First-principles data

Q: What does r²SCAN give for AlAsBGa2Sb3 (space group No. 6)?
A: The B–neighbour distance averaged over the 4 closest atoms is 2.321 angstrom and the Ga–neighbour distance averaged over the 4 closest atoms is 2.603 angstrom.